Computed values

formula, case, functional, remark, result
surface reaction HCHO_ads → CH₂_ads + O_ads on single-crystal Rh(111), -, RPBE//rev-vdW-DF2, not checked against measurements, ΔE_rxn (species adsorbed separately) -0.23 eV
a free-standing (-111) film of 5 cation layers cut from monoclinic (P21/c) Hf0.5Zr0.5O2, "Hf and Zr in alternate planes, with 4 × (O added as a peroxide) on each face per 44 Å² cell", r2SCAN+rVV10, not checked against measurements, "relaxation of the metal-layer spacing d_1,2 compared with the bulk crystal (first layer on the side with the higher vacuum energy level) 0.5 %; relaxation of the metal-layer spacing d_2,3 compared with the bulk crystal (first layer on the side with the higher vacuum energy level) -0.2 %; relaxation of the metal-layer spacing d_3,4 compared with the bulk crystal (first layer on the side with the higher vacuum energy level) -0.2 %; relaxation of the metal-layer spacing d_4,5 compared with the bulk crystal (first layer on the side with the higher vacuum energy level) 0.7 %"
isolated system of two neutral calcium atoms, "pair energy minus the sum of the isolated-atom energies, lowest state found", scalar-relativistic LDA, not checked against measurements, interaction potential at an internuclear distance of 0.2 Å 7765.0 eV; interaction potential at an internuclear distance of 0.25 Å 4985.5 eV; interaction potential at an internuclear distance of 0.3 Å 3290.3 eV; interaction potential at an internuclear distance of 0.35 Å 2255.4 eV; interaction potential at an internuclear distance of 0.4 Å 1602.3 eV; interaction potential at an internuclear distance of 0.45 Å 1169.1 eV
a-InGaZnO (In:Ga:Zn = 2:1:1), "Zn atom (bonded to 3 O; to 4 O without the defect; 2.43 Å from the defect) at an O vacancy (charge 0; the missing O was bonded to 2 In and 2 Zn; nearest metals Zn at 1.6 Å, In at 1.9 Å, In at 2.2 Å, Zn at 2.4 Å and In at 3.5 Å)", HSE06 on r2SCAN geometries, such values missed their lab check; a learned potential made the glass, nuclear quadrupole coupling constant C_Q of ⁶⁷Zn 56.7 MHz